crystal & case & functional & remark & result \\
\hline
single Re atom on free-standing graphene with an N-doped divacancy (4 rim C atoms replaced by N) & - & RPBE on r2SCAN+rVV10 geometries & not checked against measurements; leaving the opening costs more & through-sheet diffusion barrier from where the atom lands 0.20 eV \\
O-vacancy complex with 2 N in place of 2 neighboring O, near the interface between amorphous Al2O3 and the amorphous InGaZnO4 beneath it & 1.5 Å deep in a-InGaZnO4, measured from interface 1 & r2SCAN meta-GGA & one site in one model; a nearby site is lower; a lower state of another sort isn't counted; a lower structure may be missing; not checked against measurements & defect passivation energy versus isolated N2 and O2 molecules, negative if exothermic, EF at mid-gap of amorphous InGaZnO4 7.75 eV \\